Calculated properties

Calculations on wurtzite-derived N$_{2}$SiZn with DD-r2SCANH with spin-orbit coupling yield a minimum direct energy gap less the fundamental gap with the dielectric-dependent hybrid DD-r²SCANH of 0.30 eV.